First-principles data

Q: What does HSE06 give for Cd3HgZn2Te6 [P3m1, trigonal] (at p = 1 GPa) (remark: without LO-TO splitting)?
A: The ω_max(Γ) is 193 cm⁻¹.